Simulation summary

DD-PBE0 on HSE06 geometries run on diamond cubic Si [Fd-3m], vacancy of Si, charge +1, spin 1/2, about D2d symmetry, nucleus: Si with 4 Si at 2.35 to 2.39 Å, 3.9 Å from the atom with the most spin, mean of 8 alike (remark: the ground state is unsure; may not be the lowest state of this charge; not fully relaxed; not the lowest state that a search found) finished: Voronoi spin population of the atom = 0.014 electrons
DD-PBE0 on HSE06 geometries run on 4H-carborundum [P6_3mc], (P_Si–V_C) defect complex, 4H polytype, charge 0, spin 1/2, on the quasi-cubic site of C and the quasi-cubic site of Si, about Cs symmetry, nucleus: P with 3 C at 1.85 to 1.86 Å, part of the defect, 3.13 Å from the atom with the most spin finished: Voronoi spin population of the atom = 0.029 electrons